Compound & System & Method & Remark & ⁶⁷Zn quadrupole coupling C_Q (eQV_zz/h) [MHz] & Electric field gradient asymmetry parameter \\
\hline
amorphous In-Ga-Zn-O (In:Ga:Zn = 5:1:6) & Zn atom (bonded to 4 O; 3.32 Å from the defect) at an O vacancy holding one H (charge -1; as H on metal; the missing O was bonded to 2 In and 2 Zn; nearest metals Zn at 2.0 Å, In at 2.0 Å, Zn at 2.2 Å, In at 2.4 Å and Zn at 3.1 Å) & DFT-r2SCAN & such values missed their lab check; a learned potential made the glass; it may ionize in a larger cell; metals trap two of the electrons, and in HSE06 such forms are almost never as stable as charge +1 & -10.8 & 0.22 \\
amorphous Ga-Zn oxide (Ga:Zn = 1:5) & Zn atom (bonded to 4 O; 2.60 Å from the defect) at an O vacancy (charge 0; the missing O was bonded to 2 Ga and 1 Zn; nearest metals Ga at 1.3 Å, Ga at 1.5 Å, Zn at 2.6 Å, Zn at 3.1 Å and Zn at 3.1 Å) & DFT-r2SCAN & such values missed their lab check; a learned potential made the glass & -19.7 & 0.53 \\